Simulation summary

HSE06//r2SCAN+rVV10 run on O/H:Ge(100)-(2×1) (one H on every dimer atom, 0.8 O nm⁻²), reaction O(g) → O(surface), 1.28 nm² cell (remark: r2SCAN+rVV10 missed its lab check on metals) finished: mean energy of reaction for building up this coverage from zero = -5.14 eV
r2SCAN+rVV10 run on TiO2-terminated tetragonal SrTiO3(001), initially clean, with 7.4 HF nm⁻² adsorbed, reaction HF(g) → HF(surface, split or whole), 1.21 nm² cell (remark: not checked against measurements; a rebuilt layer, which a real surface needn't reach) finished: mean energy of reaction for building up this coverage from zero = -1.86 eV, average reaction energy from 5.0 per nm² to this coverage = -1.55 eV